compound  case  method  remark  Bader charge on the attacked Ge atom [e]  partial charge (Bader) on the leaving Se [e]  partial charge (Bader) on the molecule's N [e]  QTAIM charge of the transferred H atom [e]
amorphous GeSe  reaction Ge-Se + NH3 → Ge-NH2 + H-Se of one molecule with one Ge-Se bond, at one 2.51 Å bond picked for a low product, with the attacked Ge bonded to 3 Se, and the leaving Se to 2 Ge at an angle of 101° to the bond, in the product  r2SCAN+rVV10  a learned potential made the glass; other bonds change too; the attacked bond doesn't fully break  0.85  -0.29  -1.33  -0.04